Calculated properties

Crystal & Case & Theory & Remark & Result \\
\hline
clean c-TaN(100) with a distorted structure & surface Ta atom (bonded to 4 N, and to O and C of the adsorbate; 0.5 Å below the adsorbate-free surface's top heavy atom; one of 2 alike) beside intact adsorbed CO2, adsorption density 0.65 nm⁻² & r2SCAN ΔSCF on r2SCAN+rVV10 geometries & its lab check passed, but had no case like this; the thin slab distorts; the surface is metastable, as it has a lower form; the slab is probably too thin, so it may be 0.4 eV off; a bond of the surface opens & tantalum 4f7/2 core-electron binding energy shift (ΔCEBE) from the same level in the substrate -0.15 eV; Ta 4f7/2 BE shift from the substrate line (initial-state part only) -0.37 eV; relaxation contribution to the Ta 4f7/2 chemical shift with respect to the substrate peak 0.22 eV \\
bare Ru(0001) surface & Ta atom (bonded to 4 N, and to Ru of the surface) of intact adsorbed Ta(NtBu)(NEt2)3, adsorption density 0.63 nm⁻² & PBEsol ΔSCF on r2SCAN+rVV10 geometries & not checked against measurements; less sure for a transition metal in a compound & core-level Ta 4f7/2 binding-energy shift (relative to Ta bonded to 4 N in gaseous Ta(NtBu)(NEt2)3, after adding the adsorbate-free surface's work function) -0.04 eV \\
clean (100) surface of silicon with p(2×2) ordering of buckled dimers & Ta atom (in C12H29N3Ta; bonded to 3 N, and to Si of the surface) of reacted Ta(NtBu)(NEt2)3 (split into C12H29N3Ta (on Si) and C4H10N (on Si)), adsorption density 0.42 nm⁻² & PBEsol ΔSCF on r2SCAN+rVV10 geometries & not checked against measurements; other products may be lower; less sure, as electrons probably drifted into a level that the hole pulls down; less sure for a transition metal in a compound & core-level Ta 4f7/2 binding-energy shift (relative to Ta bonded to 4 N in gaseous Ta(NtBu)(NEt2)3) 0.62 eV \\